Computed values

isolated neutral Ar–Te atom pair, lowest electronic state found, relative to the separated-atom limit by scalar-relativistic MP2 (remark: not checked against measurements) -> interaction energy ΔE_int at 0.9 Å 248.8 eV, interaction energy ΔE_int at 1 Å 169.5 eV, interaction energy ΔE_int at 1.1 Å 116.9 eV, interaction energy ΔE_int at 1.2 Å 80.32 eV, interaction energy ΔE_int at 1.3 Å 54.73 eV, interaction energy ΔE_int at 1.4 Å 37.04 eV
isolated neutral Mg–Lu atom pair, lowest electronic state found, relative to the separated-atom limit by scalar-relativistic MP2 (remark: not checked against measurements) -> interaction energy ΔE_int at 1.2 Å 48.70 eV, interaction energy ΔE_int at 1.3 Å 33.27 eV, interaction energy ΔE_int at 1.4 Å 23.12 eV, interaction energy ΔE_int at 1.5 Å 16.42 eV, interaction energy ΔE_int at 1.6 Å 11.94 eV, interaction energy ΔE_int at 1.8 Å 6.672 eV